Mo1 Se4 Ti1 (Cm, No. 8) was studied in LDA, where its theoretical bandgap energy equals 0.00 eV.

Within HSE, In1 Ni2 Y1(10-10) (P63/mmc, No. 194) (3.8 Å film) is found to have a theoretical bandgap energy of 0.00 eV.

Ta4SeS11 (Pm) was studied in N12-SX, where its theoretical bandgap energy equals 0.44 eV.

Within rSCAN, Ca3MgF8 (Pm-3m) is found to have a theoretical bandgap energy of 7.14 eV.